DFT results

Q: What does DFT (r2SCAN) give for SrCa2YAu4 (R-3m)?
A: The EFG Vzz (Sr) is 0.33 ×10²¹ V/m², the strontium electric field gradient (EFG) asymmetry parameter is 0.00, the Sr quadrupolar coupling constant CQ (absolute value) is 2.46 MHz, the highest Sr NQR frequency is 0.410 MHz, the EFG Vzz (Ca) is 0.38 ×10²¹ V/m² and the calcium electric field gradient (EFG) asymmetry parameter is 0.00.